Calculated properties

Task: estimate the DFT-PBEsol result for ZrTiC(11-20) surface (R3m) (4.8 Å thick film).
Answer: mean distance to the nearest neighbour 2.083 Å, distance between the film's outermost nuclei 3.275 Å and shortest distance between two atoms 2.016 Å

Task: estimate the DFT-PBEsol result for TiMoN(110) surface (I41md) (5.9 Å thick film).
Answer: mean distance to the nearest neighbour 1.964 Å, distance between the film's outermost nuclei 4.488 Å and shortest distance between two atoms 1.868 Å

Task: estimate the DFT-r2SCAN result for the (100) surface of B3Al2As5 (C2) (12.4 Å film).
Answer: mean distance to the nearest neighbour 2.171 Å, distance between the film's outermost nuclei 11.93 Å and shortest distance between two atoms 2.003 Å

Q: What does DFT-PBE give for GaHg(001) surface (P213) (5.7 Å thick film)?
A: The mean distance to the nearest neighbour is 2.830 Å, the distance between the film's outermost nuclei is 3.197 Å and the shortest distance between two atoms is 2.814 Å.

Q: What does DFT-PBE give for Ni2GeSi(010) surface (Pmc21) (5.7 Å thick film)?
A: The mean distance to the nearest neighbour is 2.286 Å, the distance between the film's outermost nuclei is 4.297 Å and the shortest distance between two atoms is 2.237 Å.

Task: estimate the DFT-PBE result for Li2BiNbO6(11-20) surface (R-3) (5.3 Å thick film).
Answer: mean distance to the nearest neighbour 1.952 Å, distance between the film's outermost nuclei 4.761 Å and shortest distance between two atoms 1.767 Å

Q: What does DFT-PBEsol give for a (110) slab of MgZnO2 (≈8-Å-thick layer, film plane {100} in the underlying cubic frame, outermost Zn exchanged for Sn)?
A: The mean distance to the nearest neighbour is 2.104 Å, the height between the outermost atoms is 8.282 Å and the distance from a replaced site to the nearest atom of the rest of the film is 2.289 Å.

Task: estimate the DFT-PBE result for bcc Fe(110) surface (Im-3m) (8.0 Å thick film).
Answer: mean distance to the nearest neighbour 2.454 Å, distance between the film's outermost nuclei 6.049 Å and shortest distance between two atoms 2.454 Å

Task: estimate the DFT-PBEsol result for beta-Co(111) surface (16.0 Å thick film).
Answer: mean distance to the nearest neighbour 2.415 Å, distance between the film's outermost nuclei 13.93 Å and shortest distance between two atoms 2.398 Å

Task: estimate the DFT-PBE result for the (001) surface of TiMo (P21/m) (10.1 Å film).
Answer: mean distance to the nearest neighbour 2.568 Å, distance between the film's outermost nuclei 8.516 Å and shortest distance between two atoms 2.464 Å

Task: estimate the PBE+D3(BJ) result for a sheet of W5S6Se4 (Cm) (2 layers).
Answer: mean distance to the nearest neighbour 2.438 Å, height between the outermost atoms 9.843 Å and mean spacing of the layers 6.258 Å

Task: estimate the DFT-PBEsol result for a (010) slab of HfSnO4 (approximately 7 Å in thickness, {100}-oriented in the parent tetragonal frame, sulfur in place of the outermost oxygen).
Answer: mean distance to the nearest neighbour 2.112 Å, height between the outermost atoms 8.164 Å and distance from a replaced site to the nearest atom of the rest of the film 2.357 Å

Q: What does DFT-PBEsol give for YAgSi(10-10) surface (P-62m) (12.0 Å thick film)?
A: The mean distance to the nearest neighbour is 2.727 Å, the distance between the film's outermost nuclei is 10.90 Å and the shortest distance between two atoms is 2.633 Å.

Task: estimate the DFT-r2SCAN result for the (100) surface of ThPd2Si2 (I4/mmm) (6.3 Å film).
Answer: mean distance to the nearest neighbour 2.554 Å, distance between the film's outermost nuclei 4.456 Å and shortest distance between two atoms 2.367 Å

Task: estimate the DFT-PBE result for Ge2SiC(11-20) surface (P3m1) (5.4 Å thick film).
Answer: mean distance to the nearest neighbour 2.083 Å, distance between the film's outermost nuclei 4.592 Å and shortest distance between two atoms 1.911 Å

Task: estimate the DFT-PBEsol result for rock-salt CaTe(001) surface (15.7 Å thick film).
Answer: mean distance to the nearest neighbour 3.115 Å, distance between the film's outermost nuclei 12.76 Å and shortest distance between two atoms 3.067 Å